Simulation summary

low-density amorphous InGaZnO₄ (5.53 g/cm³), Ga atom (bonded to 4 O; 2.29 Å from the defect) at an O vacancy (charge +2; the missing O was bonded to 2 In and 1 Ga; nearest metals In at 2.2 Å, Ga at 2.3 Å, In at 2.4 Å, In at 3.3 Å and Ga at 3.6 Å); r²SCAN (remark: not checked against measurements; a learned potential made the glass; without the cell's charged background, about 0.2 eV higher per unit of positive charge; with the core hole its sign may differ); Ga 1s BE shift (initial state only) vs. mean Ga BE of the defect-free film 0.67 eV; change in the atom's initial-state Ga 1s binding energy on introducing the defect 0.65 eV